1. Hf2NbO6Br (Ama2): r2SCAN+rVV10 heat of formation -3.19 eV/atom
2. AcBa2NbO6 (No. 225): PBEsol heat of formation -2.98 eV/atom
3. ClMoS (No. 216): PBE heat of formation -0.92 eV/atom
4. disodium tin trioxide (Na2SnO3) (No. 12): r2SCAN heat of formation -1.93 eV/atom; vs experimental value: Na2SnO3 (phase not stated): formation enthalpy = -1154 kJ/mol
5. Bi2KO4Rb (No. 5): r2SCAN heat of formation -1.47 eV/atom
6. AlK2NaP2 (No. 72): vdW-DF3-opt2 heat of formation -0.61 eV/atom
7. KNiO2 (P21/c): r2SCAN+U heat of formation -1.20 eV/atom
8. Li4ScMgBi3 (C2221): r2SCAN+rVV10 heat of formation -0.61 eV/atom